DFT results

Q: What does DFT-PBEsol give for interfacial diffusion of Au along the Ti-terminated Rh(111)–TiN(111) coincidence boundary (16:13 supercell match, relative rotation 13.9°, with the strain (-0.4% and -0.4%) applied to TiN) (remark: the same calculation in r2SCAN missed its lab check; an idealized interface; metastable, as the host can rebuild around the defect)?
A: The migration energy of the Au–vacancy pair on Rh sites along [-101] is 2.05 eV and the migration energy of the Au–vacancy pair on Rh sites along [1-21] is 2.05 eV.